First-principles data

Q: What does r2SCAN+rVV10 give for a surface Al atom (bonded to 5 O; 1.4 Å below the adsorbate-free surface's top heavy atom) beside intact adsorbed BBr3 on hydroxyl-terminated α-Al$_2$O$_3$(0001) at a bridging OH coverage of 15.3 nm⁻² (coverage 0.73 per nm²) (remark: a bond of the surface opens)?
A: The shortest Al–O bond length is 1.79 Å and the d$_{max}$(Al–O) is 1.89 Å.